{"formula": "CsCdInCl6", "sg": "P312", "xc": "PET-MAD-S 1.6+D3(BJ) (machine-learned potential)", "softest optical mode frequency at q = 0 (negative if unstable) [1/cm]": 44.71}
{"formula": "scandium copper indium oxide (Sc₂CuInO₅)", "sg": "P3m1, no. 156", "xc": "r²SCAN", "lattice parameter along the a axis [angstrom]": 3.259, "lattice parameter c [angstrom]": 12.21, "theoretical density [g/cc]": 5.150, "average nearest-neighbour interatomic distance [angstrom]": 2.090, "shortest O–X distance (X in the first shell) [angstrom]": 1.989, "longest O–X distance (X = first-shell neighbor) [angstrom]": 2.394}
{"formula": "tetragonal perovskite SRO", "sg": "I4/mcm, no. 140", "xc": "PBEsol+DMFT", "largest long-lived d-shell local moment in the paramagnetic state [μB]": 1.199, "largest instantaneous d-electron local moment [μB]": 1.845, "mass enhancement m*/m": 2.567}
{"formula": "copper metavanadate", "sg": "P1̄, no. 2", "xc": "r²SCAN", "magnetic moment per atom [μB per atom]": 0.11}
{"formula": "lutetium nickel carbide (LuNiC₂)", "sg": "P4/nmm, no. 129", "xc": "GGA-PBEsol", "cell volume per atom [Å³ per atom]": 10.6}
{"formula": "C₆H₄ClNO", "sg": "P2₁, no. 4", "case": "ε_biax = +2% in the (100) plane, all other strains zero", "xc": "rVV10", "energy relative to the unstrained structure [meV atom⁻¹]": 0.783, "mean in-plane normal stress in the tension-positive convention [GPa]": 0.474}
{"formula": "Ca6Mg2CN", "sg": "P4/mmm", "case": "at 2 GPa", "xc": "HSE06", "cell volume per atom [Å³ per atom]": 25.3}
{"formula": "barium iron tantalate", "sg": "P4/mmm, no. 123", "xc": "GGA-PBEsol", "remark": "not the ground state", "cell volume per atom [Å³ per atom]": 13.1}
{"formula": "Pb5HgS4Se2", "sg": "P-6m2", "xc": "GGA-PBEsol", "E_form [eV/atom]": -0.35}
{"formula": "W-Ni-Al compound WNi₅Al₄", "sg": "P4/mmm, no. 123", "case": "ε_biax = +3% in the (001) plane, all other strains zero", "xc": "r²SCAN", "density of states within about 0.2 eV of the Fermi energy [states/eV per atom]": 0.608, "energy relative to the unstrained structure [meV atom⁻¹]": 27.16, "mean in-plane normal stress in the tension-positive convention [GPa]": 11.24}
{"formula": "ordered ZnSe₀.₃₇₅Te₀.₆₂₅", "sg": "P3m1, no. 156", "xc": "r²SCAN", "cell volume per atom [Å³ per atom]": 26.4}
{"formula": "Cr-Au compound Cr₃Au₅", "sg": "Cmmm, no. 65", "xc": "MS1", "remark": "not the ground state", "density of states within about 0.2 eV of the Fermi energy [states/eV per atom]": 0.564, "spin polarization near the Fermi level [%]": 39.84, "maximum local spin moment [μB]": 3.847}